DFT results

According to DFT (r2SCAN), a freestanding 1.09 nm (112) film of NbP [I41md] (10 atomic layers, unlike faces with the top one Nb-terminated, with 3.4 Cl atoms/nm² adsorbed in an ordered layer on the top face) (remark: magnetic here, unlike the bulk, perhaps spuriously) has a height of Cl above the film's highest atom of 1.91 Å and a shortest distance from adsorbed Cl to Nb of 2.56 Å.